DFT results

the elementary step CHCCHCCCH* + O* → CHCCCHCC* + OH* on Ru(10-11) was studied in harmonic transition-state theory on r2SCAN+rVV10//rev-vdW-DF2 (remark: the same calculation in rev-vdW-DF2 missed its lab check on barriers), where its log₁₀(k_1/s⁻¹), forward step, per site with θ = 1 for each adsorbed reactant, T = 200 °C equals -3.4, its log₁₀(k_1/s⁻¹), forward step, per site with θ = 1 for each adsorbed reactant, T = 300 °C equals -0.5, its log₁₀(k_1/s⁻¹), forward step, per site with θ = 1 for each adsorbed reactant, T = 400 °C equals 1.6 and its log10 of the reverse reaction rate per site in s⁻¹ at unit coverages and 300 °C equals 2.8.
Si(CH3)2(OH)–OSi(OH)3 + HF·H3O⁺ (aqueous Si–O cleavage, low-k OSG cluster model) (3 further explicit waters, etchant at 1 mol/L, its parts already together, direct path with no adduct) was studied in ωB97M-V/C-PCM//B3LYP-D4 (remark: this method missed its lab check; the change with temperature is unreliable; a lower path may exist), where its log10 of the pseudo-first-order Eyring rate constant per bond in s⁻¹ at 80 °C and 1 mol/L preassociated etchant equals -1.4.
Within r2SCAN-D4/SMD//B3LYP-D4, aqueous-phase rupture of the Si–O linkage in Si(OH)2F-OSi(OH)3, a cluster mimicking SiO2, by a pair of HF molecules (3 further explicit waters, etchant at 1 mol/L, its parts already together, associative path) (remark: this method missed its lab check) is found to have a ΔG‡(25 °C, largest rise from reactants or any earlier minimum) of 30.2 kJ/mol and a log10 of the pseudo-first-order Eyring rate constant per bond in s⁻¹ at 25 °C and 1 mol/L preassociated etchant of 7.5.
Within rev-vdW-DF2, an ordered monolayer of the carboxylic acid C13H26O2 (R-COOH → RCOO* + ½ H2, R = dodecyl) on (111) face of bare silver (3.97 molecules per nm², 2 per cell) (remark: this kind of calculation missed its lab check) is found to have a d_SAM (top uncoated-surface atom to top adsorbate atom, excl. H) of 13.5 Å.
Fe_Ti in anatase TiO2 (charge -1, spin 5/2, about D2d symmetry, nucleus: Ti with 6 O at 1.87 to 1.99 Å, 3.75 Å from the atom with the most spin, mean of 4 alike) was studied in DFT-HSE06 (remark: hardly checked against measurements for such a metal), where its smallest-magnitude principal value of the ⁴⁷Ti hyperfine tensor equals -0.36 MHz, its ⁴⁷Ti hyperfine matrix eigenvalue with the second-largest absolute value equals -0.47 MHz, its ⁴⁷Ti principal hyperfine coupling constant (largest in magnitude) equals -0.98 MHz and its core-polarization (CP) term of the ⁴⁷Ti contact hyperfine interaction equals 0.24 MHz.
NiAs-type ScTe in #194 (r2SCAN structure) was studied in r2SCAN + spin-orbit coupling (remark: without dispersion, so weakly bound layers or chains may lie too far apart), where its a-axis ρ₀λ figure of merit in the constant-mean-free-path approximation equals 27.9 ×10⁻¹⁶ Ω m², its c-axis ρ₀λ figure of merit in the constant-mean-free-path approximation equals 12.7 ×10⁻¹⁶ Ω m² and its constant-mean-free-path ρλ (harmonic mean over the three principal axes) equals 19.9 ×10⁻¹⁶ Ω m².
Within RPBE//rev-vdW-DF2, adsorbed Br atom on O-precovered Mo(110), O precoverage 10.7 × 10¹⁴ cm⁻² (1.12 nm² cell) (remark: the same calculation in rev-vdW-DF2 missed its lab check on clean surfaces; the layer has a lower arrangement that the search missed) is found to have a surface binding energy of the adsorbate, E_b (negative if bound) of -2.91 eV and a shift in adsorption energy vs. the clean surface (positive if weaker) of 0.54 eV.
Within LDA on r2SCAN+rVV10 geometries, a free-standing (100) film of 6 cation layers cut from polar orthorhombic (Pca21) Hf0.5Zr0.5O2 (polar axis c, Hf and Zr in alternate planes, at +1.5% biaxial strain, bare) (remark: not checked against measurements; it may have no barrier to the lower form; only metastable) is found to have a surface energy γ (mean of both faces, relative to the equally strained crystal) of 1.81 J/m2, a ΔE vs. unstrained bulk m-phase (P21/c) of 579.6 meV per cation and a vacuum level difference between the polar faces (positive minus negative) of -0.16 eV.